Computed values

compound	system	theory	remark	result
SiH3CH3* dissociation to SiH2CH3* + H* on the (100) face of Ni-terminated δ-Ni2Si, axes chosen so that b < a < c, carrying 13.4 Si per nm²	surface cell area 1.05 nm²	harmonic transition-state theory on r²SCAN+rVV10//rev-vdW-DF2	the same calculation in rev-vdW-DF2 missed its lab check on clean surfaces' barriers; the surface itself rearranges	log10 of the forward rate constant in s⁻¹ (200 °C) 8.3; log10 of the forward rate constant in s⁻¹ (300 °C) 8.9; log10 of the forward rate constant in s⁻¹ (400 °C) 9.3; log10 of the backward rate constant in s⁻¹ (300 °C, per site at unit coverages) -6.1; log10 of the reaction probability per collision from the gas (300 °C) -2.8
reaction Al(dmap)Cl2* → AlCl2* + dmap* on Al/Cu-terminated η2-CuAl(001) (axes b < c < a)	dmap: 1-dimethylamino-2-propoxide	harmonic transition-state theory on optB88-vdW//rev-vdW-DF2	the same calculation in rev-vdW-DF2 missed its lab check on barriers; the surface itself rearranges; DFT didn't follow the whole path	log10 of the forward rate constant in s⁻¹ (200 °C) 3.6; log10 of the forward rate constant in s⁻¹ (300 °C) 5.3; log10 of the forward rate constant in s⁻¹ (400 °C) 6.5; log10 of the backward rate constant in s⁻¹ (300 °C, per site at unit coverages) 7.5; log10 of the reaction probability per collision from the gas (300 °C) 0.0
reaction HfH(cyclo[CCHCHCHCH])(NH)* → HfH(cyclo[CCHCHCHCH])* + NH* on Hf/N-terminated HfN(100)	-	harmonic transition-state theory on optB88-vdW//rev-vdW-DF2	the same calculation in rev-vdW-DF2 missed its lab check on barriers	log10 of the forward rate constant in s⁻¹ (200 °C) -11.2; log10 of the forward rate constant in s⁻¹ (300 °C) -7.1; log10 of the forward rate constant in s⁻¹ (400 °C) -4.2; log10 of the backward rate constant in s⁻¹ (300 °C, per site at unit coverages) 9.3
reaction CCHCHO* + O* → CCHCO* + OH* on the Pt(111) surface	-	harmonic transition-state theory on RPBE//rev-vdW-DF2	-	log10 of the forward rate constant in s⁻¹ (200 °C, per site at unit coverages) 1.0; log10 of the forward rate constant in s⁻¹ (300 °C, per site at unit coverages) 3.2; log10 of the forward rate constant in s⁻¹ (400 °C, per site at unit coverages) 4.8; log10 of the backward rate constant in s⁻¹ (300 °C, per site at unit coverages) -1.7
reaction H2* → 2 H* on Al-terminated Al3Ti(110) precovered with 3.6 N(CH3)2 per nm²	surface cell area 1.4 nm²	harmonic transition-state theory on RPBE//rev-vdW-DF2	DFT didn't follow the whole path	log10 of the forward rate constant in s⁻¹ (200 °C) 3.7; log10 of the forward rate constant in s⁻¹ (300 °C) 4.9; log10 of the forward rate constant in s⁻¹ (400 °C) 5.8; log10 of the backward rate constant in s⁻¹ (300 °C, per site at unit coverages) 3.7; log10 of the reaction probability per collision from the gas (300 °C, if the layer doesn't block it) -7.7
reaction SiHCl3* → SiCl3* + H* on Si-terminated IrSi(011) (axes b < a < c) precovered with 2.5 CH2CHCH2 per nm²	surface cell area 1.57 nm²	harmonic transition-state theory on optB88-vdW//rev-vdW-DF2	the same calculation in rev-vdW-DF2 missed its lab check on clean surfaces' barriers; the saddle has no imaginary mode on a rigid slab; may be too fast, as any rise to the separated fragments isn't counted	log10 of the forward rate constant in s⁻¹ (200 °C) 3.7; log10 of the forward rate constant in s⁻¹ (300 °C) 5.2; log10 of the forward rate constant in s⁻¹ (400 °C) 6.2; log10 of the reaction probability per collision from the gas (300 °C, if the layer doesn't block it) -6.6
surface step Ir(CH2CHCH2)3* + O* → Ir(CH2CHCH2)2* + CH2CH(CH2)O* on an Ir(111) slab carrying 5.0 preadsorbed O atoms per nm²	surface cell area 1.61 nm²	harmonic transition-state theory on r²SCAN+rVV10//rev-vdW-DF2	the same calculation in rev-vdW-DF2 missed its lab check on clean surfaces' barriers; a lower path may have been missed; only an estimate, as no saddle converged; may be too fast, as any rise to the separated fragments isn't counted	log10 of the forward rate constant in s⁻¹ (200 °C, per site at unit coverages) 3.1; log10 of the forward rate constant in s⁻¹ (300 °C, per site at unit coverages) 4.7; log10 of the forward rate constant in s⁻¹ (400 °C, per site at unit coverages) 5.8
dissociation of adsorbed Si2Cl6 into adsorbed SiCl2SiCl3 and Cl on the F-covered, Si-terminated NbSi2(10-12) surface (13.7 F nm⁻²)	surface cell area 1.53 nm²	harmonic transition-state theory on rev-vdW-DF2	this method missed its lab check on clean surfaces' barriers; the surface itself rearranges; may include a further rebuilding of the surface; may be too fast, as any rise to the separated fragments isn't counted	log10 of the forward rate constant in s⁻¹ (200 °C) -10.6; log10 of the forward rate constant in s⁻¹ (300 °C) -6.6; log10 of the forward rate constant in s⁻¹ (400 °C) -3.9; log10 of the reaction probability per collision from the gas (300 °C, if the layer doesn't block it) -19.5
NH3* → NH2* + H* over the clean Al-terminated D023-ZrAl3(110) surface	-	harmonic transition-state theory on r²SCAN+rVV10//rev-vdW-DF2	the same calculation in rev-vdW-DF2 missed its lab check on barriers	log10 of the forward rate constant in s⁻¹ (200 °C) 2.4; log10 of the forward rate constant in s⁻¹ (300 °C) 4.2; log10 of the forward rate constant in s⁻¹ (400 °C) 5.4; log10 of the backward rate constant in s⁻¹ (300 °C, per site at unit coverages) -3.8; log10 of the reaction probability per collision from the gas (300 °C) -2.5
surface reaction SiOCH(CH3)2(ads) → CH3CH(CH3)O(ads) + Si(ads) on Ti5Si3(0001) with mixed Si/Ti termination	-	harmonic transition-state theory on RPBE//rev-vdW-DF2	the program warned about an electronic state	log10 of the forward rate constant in s⁻¹ (200 °C) 10.2; log10 of the forward rate constant in s⁻¹ (300 °C) 10.6; log10 of the forward rate constant in s⁻¹ (400 °C) 11.0; log10 of the backward rate constant in s⁻¹ (300 °C, per site at unit coverages) 3.0
C2H5* → C2H4* + H* on the Al-terminated Ni2Al3(10-11) surface	-	harmonic transition-state theory on RPBE//rev-vdW-DF2	-	log10 of the forward rate constant in s⁻¹ (200 °C) 0.4; log10 of the forward rate constant in s⁻¹ (300 °C) 2.6; log10 of the forward rate constant in s⁻¹ (400 °C) 4.2; log10 of the backward rate constant in s⁻¹ (300 °C, per site at unit coverages) 0.9
splitting of CHCC(O)CHCHCC* into co-products CCCHCHCO* and CHC* on the (100) face of rhodium	-	harmonic transition-state theory on r²SCAN+rVV10//rev-vdW-DF2	the same calculation in rev-vdW-DF2 missed its lab check on barriers	log10 of the forward rate constant in s⁻¹ (200 °C) 5.4; log10 of the forward rate constant in s⁻¹ (300 °C) 6.8; log10 of the forward rate constant in s⁻¹ (400 °C) 7.8; log10 of the backward rate constant in s⁻¹ (300 °C, per site at unit coverages) -1.4
reaction H2* + Cl* -> HCl* + H* on cobalt/silicon-terminated CoSi(100) precovered with 8.5 Cl/nm²	surface cell area 1.17 nm²	harmonic transition-state theory on RPBE//rev-vdW-DF2	the surface itself rearranges; the layer rearranges into a higher form than its reference, and a lower one may exist; the barrier may be too high, as the path starts above the reactants' lowest state	log10 of the forward rate constant in s⁻¹ (200 °C, per site at unit coverages) 5.3; log10 of the forward rate constant in s⁻¹ (300 °C, per site at unit coverages) 6.6; log10 of the forward rate constant in s⁻¹ (400 °C, per site at unit coverages) 7.5
elementary step AlI3* → AlI2* + I* on CoAl(110) (Al/Co termination) precovered with 3.3 I nm⁻²	surface cell area 0.91 nm²	harmonic transition-state theory on optB88-vdW//rev-vdW-DF2	the same calculation in rev-vdW-DF2 missed its lab check on clean surfaces' barriers; may be too fast, as any rise to the separated fragments isn't counted	log10 of the forward rate constant in s⁻¹ (200 °C) 10.3; log10 of the forward rate constant in s⁻¹ (300 °C) 10.7; log10 of the forward rate constant in s⁻¹ (400 °C) 11.0; log10 of the reaction probability per collision from the gas (300 °C, if the layer doesn't block it) 0.0
AlH(CH3)2Cl(ads) → Al(CH3)2Cl(ads) + H(ads) on Al/Cu-terminated θ-CuAl2(101)	-	harmonic transition-state theory on optB88-vdW//rev-vdW-DF2	the same calculation in rev-vdW-DF2 missed its lab check on barriers; a bond is so stretched that an adsorbate may be little more than its pieces; no saddle was found on the path	log10 of the forward rate constant in s⁻¹ (200 °C) 10.3; log10 of the forward rate constant in s⁻¹ (300 °C) 10.9; log10 of the forward rate constant in s⁻¹ (400 °C) 11.3
reaction Ru(CH2CHCH2)2(cod)* → Ru(CH2CHCH2)(CH2CHCH)(cod)* + H* on Ru(0001) precovered with 1.9 CH2CHCH2 per nm²	1.59 nm² cell, cod: 1,5-cyclooctadiene	harmonic transition-state theory on rev-vdW-DF2	this method missed its lab check on clean surfaces' barriers; may be too fast, as any rise to the separated fragments isn't counted	log10 of the forward rate constant in s⁻¹ (200 °C) 12.1; log10 of the forward rate constant in s⁻¹ (300 °C) 12.3; log10 of the forward rate constant in s⁻¹ (400 °C) 12.4
elementary step CH3CCH* → CH2CCH* + H* at the Co/Si-terminated (110) surface of CoSi2	-	harmonic transition-state theory on RPBE//rev-vdW-DF2	-	log10 of the forward rate constant in s⁻¹ (200 °C) 0.6; log10 of the forward rate constant in s⁻¹ (300 °C) 2.7; log10 of the forward rate constant in s⁻¹ (400 °C) 4.3; log10 of the backward rate constant in s⁻¹ (300 °C, per site at unit coverages) 8.8; log10 of the reaction probability per collision from the gas (300 °C) -1.0
surface reaction CH3OH_ads → CH3O_ads + H_ads on Mo(321) with 7.2 × 10¹⁴ cm⁻² of preadsorbed Cl	surface cell area 1.11 nm²	harmonic transition-state theory on optB88-vdW//rev-vdW-DF2	the same calculation in rev-vdW-DF2 missed its lab check on clean surfaces' barriers	log10 of the forward rate constant in s⁻¹ (200 °C) 11.3; log10 of the forward rate constant in s⁻¹ (300 °C) 11.6; log10 of the forward rate constant in s⁻¹ (400 °C) 11.9; log10 of the backward rate constant in s⁻¹ (300 °C, per site at unit coverages) 0.9
reaction NiCpN* → Ni(Cp)* + N* on Al-terminated NiAl(100)	-	harmonic transition-state theory on RPBE//rev-vdW-DF2	-	log10 of the forward rate constant in s⁻¹ (200 °C) 8.3; log10 of the forward rate constant in s⁻¹ (300 °C) 9.1; log10 of the forward rate constant in s⁻¹ (400 °C) 9.6; log10 of the backward rate constant in s⁻¹ (300 °C, per site at unit coverages) -5.3
CHC* → C2* + H* on Al-precovered Al/Rh-terminated RhAl(110) (15.8 Al/nm²)	surface cell area 1.01 nm²	harmonic transition-state theory on RPBE//rev-vdW-DF2	the surface itself rearranges; an adsorbed state may be short-lived	log10 of the forward rate constant in s⁻¹ (200 °C) -2.4; log10 of the forward rate constant in s⁻¹ (300 °C) 0.3; log10 of the forward rate constant in s⁻¹ (400 °C) 2.3
RhCl3* → RhCl2* + Cl* on Si-terminated RhSi(011) (MnP type, b < a < c) with 20.2 Rh nm⁻² preadsorbed	surface cell area 1.58 nm²	harmonic transition-state theory on rev-vdW-DF2	this method missed its lab check on clean surfaces' barriers; an adsorbed state may be short-lived; it may split as it lands; the saddle is mainly another motion than the bond's breaking; may be too fast, as any rise to the separated fragments isn't counted	log10 of the forward rate constant in s⁻¹ (200 °C) 10.4; log10 of the forward rate constant in s⁻¹ (300 °C) 10.8; log10 of the forward rate constant in s⁻¹ (400 °C) 11.0
the reaction WBr5* + Si* → WBr4* + SiBr* on Si-terminated tetragonal WSi2(112) precovered with 14.5 Si per nm²	1.24 nm² cell	harmonic transition-state theory on RPBE//rev-vdW-DF2	it may split as it lands; the surface itself rearranges; the search may have missed a lower arrangement of the layer; only an estimate, as no saddle converged; may be too fast, as any rise to the separated fragments isn't counted	log10 of the forward rate constant in s⁻¹ (200 °C, per site at unit coverages) -2.1; log10 of the forward rate constant in s⁻¹ (300 °C, per site at unit coverages) 0.5; log10 of the forward rate constant in s⁻¹ (400 °C, per site at unit coverages) 2.3
reaction (Cp)* → CHCHCHCHCH* on Al/Ru-terminated RuAl(110)	-	harmonic transition-state theory on RPBE//rev-vdW-DF2	-	log10 of the forward rate constant in s⁻¹ (200 °C) 2.4; log10 of the forward rate constant in s⁻¹ (300 °C) 4.3; log10 of the forward rate constant in s⁻¹ (400 °C) 5.6; log10 of the backward rate constant in s⁻¹ (300 °C) 7.2
elementary step SiBr2Cl2* → SiBrCl2* + Br* on the Si-terminated (210) surface of HfSi (cell with b < c < a)	-	harmonic transition-state theory on optB88-vdW//rev-vdW-DF2	the same calculation in rev-vdW-DF2 missed its lab check on barriers	log10 of the forward rate constant in s⁻¹ (200 °C) 11.0; log10 of the forward rate constant in s⁻¹ (300 °C) 11.3; log10 of the forward rate constant in s⁻¹ (400 °C) 11.5; log10 of the backward rate constant in s⁻¹ (300 °C, per site at unit coverages) -9.6; log10 of the reaction probability per collision from the gas (300 °C) 0.0